Computed values

* TaCo₃ in I4/mmm: MACE-MPA-0 (machine-learned potential) lowest optical phonon frequency at Γ (imaginary shown as negative) 131.3 cm-1